DFT results

At the sX-LDA level, Pb3S2Br2 (C2/m) shows a theoretical minimum direct energy gap of 1.718 eV.

At the SG4 level, a (001)-oriented IrPTe surface (P213) (15.1 Å thin film) shows a theoretical minimum direct energy gap of 0.432 eV.

According to r2SCAN, a (010)-oriented Rb5H3Cl2 surface (C2/m) (8.7 Å thin film) (remark: doubtful: the cells may differ in a second way, such as a distortion that only some of them made, so their differences needn't come from the stated change) has a theoretical minimum direct energy gap of 3.287 eV.

At the HSE06 level, a (10-11) thin film of strontium oxide (approx. thickness 15 Å, S instead of the outermost O) shows a theoretical minimum direct energy gap of 2.325 eV.

According to HSE06, a (11-20)-oriented ordered Cd0.75Zn0.25S surface (R3m) (8.1 Å thin film) has a theoretical minimum direct energy gap of 2.800 eV.

At the r2SCAN level, the (100) surface of ZrSnS4 (P21) (18.7 Å film) shows a theoretical minimum direct energy gap of 0.909 eV.

At the PBEsol level, K2SrZn2S4 (C2/m) shows a theoretical minimum direct energy gap of 2.196 eV.

According to r2SCAN, Cd3Hg2SeTe4 (R3m) has a theoretical minimum direct energy gap of 0.228 eV.